1. Rb2TcCl6 (space group Fm-3m): the RPA on the spins' coupling (on r²SCAN+U's orbitals) E_AFM − E_FM (RPA) -5 meV per magnetic atom
2. KTaOCl₄ (space group C2): QSGW with the vertex QP energy gap at the vertex-corrected QSGW level 5.98 eV, minimum direct band gap from QSGW with vertex corrections 5.99 eV